Computed values

Ca₂Bi₂O₇ in C2/m by M05 -> calculated band gap Eg 3.63 eV